First-principles data

* Mn (Fm-3m): DFT-PBEsol elastic constant C44 193.8 GPa
* In₆P₅As (P-4m2): SevenNet-0 (machine-learned potential) elastic constant C44 29.45 GPa